According to r²SCAN, As substituting for N in Ba6PdN [R-3] (1 in 4) has a density of states within about 0.4 eV of the Fermi level of 0.954 states/eV per atom.

According to HSEsol, BrHSTl2 [P21/m] has a theoretical band gap of 2.33 eV.

According to HSE06, a (10-10) slab of Ni3PdSc4 [R-3m] (3.9 Å film) has a work function of 2.82 eV.

At the PBEsol level, a neutral Mo vacancy (next to 8 Ta) in TiTa2Mo3 [P4/mmm] (24-atom cell, from the pure elements) shows a defect formation energy of 3.27 eV.

According to r²SCAN, Ag2Ca [C2/c] has a lattice constant a of 8.612 Å, a lattice constant b of 8.176 Å, a lattice constant c of 4.666 Å, a density of 6.134 g/cm³, a mean distance to the nearest neighbour of 2.904 Å and a mean distance from Ca to its 16 nearest neighbours of 3.449 Å.

At the r²SCAN level, B on the Zn site in AsCsP2Zn4 [P4/mmm] (1 in 16) shows a theoretical gap between filled and empty levels of 0.000 eV.

At the AM05 level, TiZr8 [P6/mmm] shows an energy of formation of 0.02 eV/atom.

According to rev-vdW-DF2, a neutral Se-on-Te antisite (site 2 of 3) in W2SeTe3 [P-6m2] (48-atom cell, from the pure elements) (remark: doubtful: it includes the strain energy of another functional's geometry) has a defect formation energy of -0.87 eV.

At the PBEsol level, Ir2NiPtSi4 [Amm2] shows a density of states within about 0.4 eV of the Fermi level of 0.290 states/eV per atom.

At the r²SCAN level, a neutral native La interstitial in La2ScTe6Y3 [P-1] (36-atom cell, from the pure elements) shows a defect formation energy of 1.94 eV.

At the r²SCAN level, a neutral Al-on-Rh antisite (site 1 of 2) in Rh3CuAl4 [Pmmm] (32-atom cell) shows a density of states within about 0.4 eV of the Fermi level of 0.338 states/eV per atom.

At the HSE06 level, a (0001) slab of Ag3MgZn3 [P63/m] (9.0 Å film) shows a density of states within about 0.2 eV of the Fermi level of 0.364 states/eV per atom.